Simulation summary

compound & space group & system & method & valence band maximum below the vacuum level [eV] \\
\hline
HfRu$_{2}$Si(111) slab & Fm$\bar{3}$m & outermost layer a half-occupied layer of Ru, subsurface Hf, from the bulk band edges & DFT (r2SCAN) & 3.4 \\